According to hybrid DFT (HSE06), Ca3TbAlTi3O12 (Pc) (remark: 4f levels left out) has a calculated band gap with SOC of 4.41 eV. According to DFT (r2SCAN), ZrTaN3 (R-3) has a volume per atom of 12.2 Å³ per atom. According to DFT-PBEsol, Ta₂OsIr (P4/mmm) has a crystal density of 19.64 g/cm³, an energy above the convex hull of competing phases of 69 meV per atom and a N(EF) of 0.90 per eV per atom. According to r²SCAN+rVV10, TiMn₃RuP₄ (C2/m) has a crystal density of 5.89 g/cm³, an energy above the convex hull of competing phases of 98 meV per atom, a cohesive energy Ec of 4.72 eV per atom and a N(EF) of 0.45 per eV per atom. According to DFT (r2SCAN), the (1 0 1̄) face of Ta₆C₅ (C2/m) has a workfunction of 3.60 eV. At the DFT (r2SCAN) level, Ni₂Sb₂Te₅ (P3) shows an enthalpy of formation of -0.15 eV per atom. At the derived from diffusion Monte Carlo on cohesion (with LDA's fixed nodes) and from the RPA on formation and cohesion (on r²SCAN's orbitals) level, Ca₂NI (R3̄m) shows a RPA underestimate of E_coh of 0.25 eV per atom. According to DFT (r2SCAN), Ag₂HfIrO₅ (Pmn2₁) has a crystal density of 9.50 g/cm³, an energy above the convex hull of competing phases of 57 meV per atom, a cohesive energy Ec of 5.29 eV per atom and a N(EF) of 0.08 per eV per atom. According to DFT-PBEsol, Zr₂Fe₂Sn (P4/mbm) (remark: the magnetic order is undecided) has a total magnetic moment per atom of 0.54 μB/atom. According to DFT (r2SCAN), V₃CP (Pnma) has a crystal density of 5.74 g/cm³, an energy above the convex hull of competing phases of 56 meV per atom, a cohesive energy Ec of 5.75 eV per atom and a N(EF) of 0.70 per eV per atom. According to DFT (r2SCAN), PtTi₂O₆ (Pbcn) has a crystal density of 6.84 g/cm³, an energy above the convex hull of competing phases of 33 meV per atom and a cohesive energy Ec of 5.96 eV per atom. According to r²SCAN+rVV10, Na₂TeI₆ (P2₁/c) has a crystal density of 4.65 g/cm³, an energy above the convex hull of competing phases of 12 meV per atom and a cohesive energy Ec of 2.22 eV per atom. According to r²SCAN+U+rVV10, BiNi2TiO6 (R-3) (remark: the magnetic order is undecided) has a total magnetic moment per atom of 0.00 μB/atom. According to r²SCAN+rVV10, BiRuTaO7 (P21) has a crystal density of 8.14 g/cm³, an energy above the convex hull of competing phases of 85 meV per atom and a cohesive energy Ec of 5.53 eV per atom. At the r²SCAN+rVV10 level, Zn₂OSe (P2₁) shows a total magnetic moment per atom of 0.00 μB/atom. According to DFT (r2SCAN), SrSc₂TiS₆ (Pnma) has a volume per atom of 21.6 Å³ per atom. According to DFT (r2SCAN), chalcopyrite ZnGeSb₂ has a total magnetic moment per atom of 0.00 μB/atom. At the r²SCAN+rVV10 level, Zn₂SnO₃(CO₃) (P1) shows a crystal density of 5.63 g/cm³, an energy above the convex hull of competing phases of 69 meV per atom and a cohesive energy Ec of 4.83 eV per atom. At the DFT (r2SCAN) level, ScAlSiO₅ (Pnnm) shows a crystal density of 3.12 g/cm³, an energy above the convex hull of competing phases of 74 meV per atom and a cohesive energy Ec of 6.64 eV per atom. According to DFT (r2SCAN), Ni₄AlS₄ (P4̄3m) has a volume per atom of 15.7 Å³ per atom. At the DFT (r2SCAN) level, BeGa₂GeN₄ (Pc) shows a volume per atom of 10.3 Å³ per atom. At the AFQMC on cohesion (with the RPA's size correction) level, ScSe₂ (C2/m) shows an AFQMC atomization energy per atom of 4.60 eV per atom and a ratio of the correlation contribution to the total cohesive energy of 38 %. According to diffusion Monte Carlo on cohesion (with LDA's fixed nodes, against r²SCAN+rVV10), 3C-SiC (F-43m) has a DMC correction to the cohesive energy of -0.10 eV per atom. At the r²SCAN+rVV10 level, the (100) surface of Hg2SnS4 (P-42m) shows a surface energy σ of 0.36 J m-2.